Calculated properties

Cd3Bi2OF10 (No. 6); DD-r2SCANH with spin-orbit coupling; DD-r²SCANH direct–fundamental gap difference Eg,dir − Eg: 0.12 eV